DFT results

With r²SCAN on r²SCAN+rVV10 geometries, we obtain for a Cr atom (in C4CrO4; bonded to 4 C, and to 3 Ru of the surface) of reacted Cr(CO)6 (split into C4CrO4 (on Ru) and 2 × CO (on Ru)) on bare Ru(0001) slab (θ = 0.99 nm⁻²) (remark: other products may be lower) a Bader effective charge of chromium in the ground state of 1.14 e, an atoms-in-molecules (AIM) charge on Cr with the core vacancy present and its charge counted of 0.84 e and a core-hole-induced increase in the adsorbate's Bader electron count (overestimates CT) of 1.03.
With LDA, we obtain for B-doped wurtzite Ga0.75Sc0.25N with B on 16.7% of cation sites (stress-free, Ga28Sc12B8N48 SQS supercell, one configuration) (remark: not checked against measurements) a √(C_33^D/ρ) of 7.49 km/s.